{"compound": "orthorhombic In2Ga2AlN5", "space_group": "Imm2, #44", "method": "PET-OMAD-S+D3(BJ) (machine-learned potential)", "G_VRH [GPa]": 77.04, "VRH Young's modulus [GPa]": 200.1, "Poisson's ratio (Voigt–Reuss–Hill average)": 0.299, "HV (empirical estimate) [GPa]": 11.63, "longitudinal sound speed in the polycrystalline material [km/s]": 6.574, "polycrystalline transverse sound velocity [km/s]": 3.523}
{"compound": "rhombohedral Nb2AlN", "space_group": "R-3m, #166", "method": "SevenNet-0 (machine-learned potential)", "remark": "doubtful: it relaxed to a cell whose proportions differ from the given one's by over 8%", "G_VRH [GPa]": 42.62, "VRH Young's modulus [GPa]": 119.1, "c11 [GPa]": 230.7, "c12 [GPa]": 155.1, "c13 [GPa]": 169.9, "c33 [GPa]": 310.7}
{"compound": "hexagonal SrLiBi", "space_group": "P-6m2, #187", "method": "GGA-PBEsol", "G_VRH [GPa]": 21.30, "VRH Young's modulus [GPa]": 51.83, "c11 [GPa]": 71.19, "c12 [GPa]": 17.30, "c13 [GPa]": 8.64}
{"compound": "tetragonal BaPtTe", "space_group": "I4_1md, #109", "method": "PET-OMat-S (machine-learned potential)", "G_VRH [GPa]": 22.80, "VRH Young's modulus [GPa]": 60.25, "c11 [GPa]": 85.31, "c12 [GPa]": 31.31, "c13 [GPa]": 41.87, "c33 [GPa]": 112.6}